{"formula": "monoclinic SrRuSi2", "sg": "P2_1/m", "xc": "DFT (r2SCAN)", "elastic constant (C44) [GPa]": 63.8, "elastic constant (C55) [GPa]": 54.4, "elastic constant (C66) [GPa]": 68.2, "elastic constant (C15) [GPa]": -6.3, "elastic constant (C25) [GPa]": 14.7, "elastic constant (C35) [GPa]": -11.1}
{"formula": "monoclinic CsLiPbBr4", "sg": "P2_1/m", "xc": "hybrid DFT (HSE06)", "theoretical band gap [eV]": 4.38}